Computed values

- Li2NiW2O8 in P-1: r²SCAN+U calculated E_g^dir 3.75 eV, calculated band gap with SOC 3.69 eV
- Zr3GeO8 in I-42m: HSE06 hybrid DFT calculated E_g^dir 5.94 eV, calculated band gap with SOC 5.73 eV
- defect chalcopyrite cadmium gallium selenide: HSE06 hybrid DFT calculated E_g^dir 2.44 eV, calculated band gap with SOC 2.29 eV [experiment: smallest direct gap 2.32 eV (thiogallate, 300 K, allowed transition, optical), band gap 2.43 eV (single crystal, photoelectric measurements)]
- ordered Bi2Te0.5S2.5 in Cm: HSE06 hybrid DFT calculated E_g^dir 1.02 eV